First-principles data

wurtzite SiGe; MS2 (remark: doubtful: it includes the strain energy of another functional's geometry); energy of formation: 0.06 eV/atom